DFT results

r2SCAN gives RbCrPuO6 (P21) an absolute local spin moment on Pu including SOC of 2.25 μ_B.
r²SCAN+rVV10 gives Pa$_3$TeI$_7$ (No. 156) an absolute local spin moment on Pa including SOC of 1.35 μ_B and a total spin magnetization with SOC of 5.82 μB per formula unit.
r²SCAN+U predicts that Cs$_2$Cu$_3$SnF$_{12}$ (No. 14) has an absolute local spin moment on Cu including SOC of 0.80 μ_B.
r²SCAN+rVV10 gives K$_3$TlNp$_2$S$_6$ (No. 12) an absolute local spin moment on Np including SOC of 2.70 μ_B.
r2SCAN gives Li$_3$Ce$_2$PuS$_6$ (No. 12) an absolute local spin moment on Ce including SOC of 0.99 μ_B, an absolute local spin moment on Pu including SOC of 4.52 μ_B and a total spin magnetization with SOC of 6.83 μB per formula unit.
r2SCAN predicts that VMnRuIr (No. 216) has an absolute local spin moment on Mn including SOC of 3.77 μ_B.
r²SCAN+rVV10 predicts that Rb2CmCl5 (Pnma) has a magnitude of the Cm spin magnetic moment with spin-orbit coupling of 6.53 μ_B.
r2SCAN predicts that MnIr$_3$Al$_2$ (No. 123) has an absolute local spin moment on Mn including SOC of 3.89 μ_B.
r²SCAN+U predicts that Cs$_2$TlNpCl$_6$ (No. 59) has an absolute local spin moment on Np including SOC of 3.56 μ_B and a total spin magnetization with SOC of 3.88 μB per formula unit.
r2SCAN gives Ba2AlIr3O12 (R-3m) an absolute local spin moment on Ir including SOC of 0.78 μ_B.
r2SCAN predicts that AuCr$_4$Se$_8$ (No. 216) has an absolute local spin moment on Cr including SOC of 2.80 μ_B, an absolute local spin moment on Se including SOC of 0.17 μ_B and a total spin magnetization with SOC of 10.50 μB per formula unit.
r²SCAN+rVV10 gives Nb$_2$TeSe$_3$ (No. 156) an absolute local spin moment on Nb including SOC of 0.50 μ_B and a total spin magnetization with SOC of 1.68 μB per formula unit.